Calculated properties

r2SCAN + SOC run on strontium titanium oxide Sr6TiO8 in #225, holes finished: thermopower at 300 K for a doping level of 1e+18 cm⁻³ = 733 μV/K, thermopower at 300 K for a doping level of 1e+19 cm⁻³ = 534 μV/K, thermopower at 300 K for a doping level of 1e+20 cm⁻³ = 337 μV/K, thermopower at 300 K for a doping level of 1e+21 cm⁻³ = 146 μV/K
DFT-r2SCAN run on LaRhIn intermetallic in #189 finished: temperature coefficient of resistivity at 300 K = 0.34 % per K, electrical resistivity at 77 K = 21 μΩ cm, lowest 8 nm nanowire resistivity among the three axes at 300 K = 78 μΩ cm, current-weighted electron mean free path at 300 K = 2.2 nm, Drude momentum relaxation time at 300 K = 4.9 fs, electronic thermal conductivity κ_e at 300 K estimated using the Wiedemann-Franz law = 7.7 W/mK
DFT-r2SCAN run on glaserite-type K3NaSe2O8 finished: formation energy = -1.54 eV/atom
DFT-r2SCAN run on barium calcium gallium oxide BaCaGa4O8 in #44 finished: longitudinal e_max = 1.22 C/m2, max. longitudinal piezo coefficient d = 10.6 pC/N, maximum shear piezoelectric charge constant = 12.3 pC/N, absolute value of the hydrostatic piezoelectric charge coefficient = 3.3 pC/N, effective g_33 along the optimum direction = 94.4 mV m/N, highest electromechanical coupling constant K² (thickness mode) = 8.8 %